Calculated properties

With RPBE, we obtain for interstitial C in Co (Fm-3m) (ferromagnetic, most stable site, C next to 6 Co) a d$_{min}$(C-Co) of 1.88 Å and a d(C–nearest ideal Co site) of 1.78 Å.